Formula; Symmetry; Case; Functional; Remark; Result
A15 Cr3Ir; -; Mo incorporated on the Ir sublattice, 1-in-8 replacement; TM; -; electronic density of states near the Fermi level (within about 0.4 eV) 1.312 states/eV per atom
ordered Sc0.75Ga0.25N; C2/m, no. 12; (010) slab, 7.8 Å thick; HSE06; -; surface formation energy 2.77 J/m2
MgCdZnS3; P63mc; -; r2SCAN+SOC; -; harmonic average of the effective mass of holes over crystal directions 0.641 m0
Pt2PdNi6; P4_2/mnm, no. 136; (100) slab, 7.7 Å thick; r2SCAN; -; "electronic density of states near the Fermi level (within about 0.2 eV) 0.858 states/eV per atom; DOS spin polarization near EF -69.29 %; maximum site-projected spin moment 1.075 Bohr magnetons"
Fe4CoAl2; R-3m, no. 166; (0001) slab, 17.3 Å thick; HSE06; -; calculated VBM–CBM gap 0.00 eV
Mn2Ag2AsS6; C2/m, no. 12; -; PBEsol; not the ground state; E_f -0.32 eV/atom
V2MoFe; P4/mmm, no. 123; neutral antisite vanadium on the Fe sublattice, 32 atoms per supercell; PBEsol; -; electronic density of states near the Fermi level (within about 0.4 eV) 0.770 states/eV per atom
Ga2Se2S3; Cm; -; r2SCAN; -; E_f -0.50 eV/atom
Au4Ag; C2/m, no. 12; In incorporated on the Au sublattice, 1-in-24 replacement; PBEsol; -; substitutional energy -0.43 eV
NbVO5; P21/m; (010) surface, 7.4 Å film; N12; -; E_vac − E_CBM 4.99 eV
CoC4N2H8O4; C2/m; neutral C vacancy (3-fold site), 38-atom cell, from the pure elements; SCAN+rVV10; doubtful: it includes the strain energy of another functional's geometry; energy of formation 4.86 eV
MgCo4Ge6; I-42m; -; PBEsol; -; E_f -0.33 eV/atom